| formula | case | functional | mean C-Ru bond length to the surface [angstrom] | mean O-Ru bond length to the surface [angstrom] | mean q_B of the largest adsorbed fragment of each molecule [e] | change in the cell's dipole moment from the uninhibited surface (positive if its positive end points outward) [e Å] |
|---|---|---|---|---|---|---|
| bare (0001) face of ruthenium | inhibitor layer of acetone (bound by acetone → C3H5O* + ½ H2), 1.57 nm² cell, 0.6 molecules per nm² | r2SCAN+rVV10 | 2.29 | 2.22 | -0.61 | 0.37 |